Calculated properties

Compound  Symmetry  System  Theory  κL along a in a single 100 nm grain [W/m-K]  Intragrain lattice thermal conductivity along b for a grain size of 100 nm [W/m-K]  Intragrain lattice thermal conductivity along c for a grain size of 100 nm [W/m-K]
V2ScO6  Cm, #8  at 300 K  r2SCAN+U  1.9  3.2  2.5